| crystal | system | functional | remark | Hf 4f7/2 binding energy (referenced to the vacuum level of the adsorbate-free surface, calibrated to one measured line) [eV] |
|---|---|---|---|---|
| bare monoclinic HfO2(001) | surface Hf atom (bonded to 4 O, and to 2 O of the adsorbate; 0.7 Å below the adsorbate-free surface's top heavy atom) beside reacted hexafluoroacetylacetone (enol) (split into C5HF6O2 (on Hf and O) and H (on O)), coverage 0.95 per nm² | PBEsol ΔSCF on r2SCAN+rVV10 geometries | its lab check passed, but had no case like this; the surface is metastable, as it has a lower form; its calibration, in a metal, may not carry over; other products may be lower; less sure for a transition metal in a compound | 21.51 |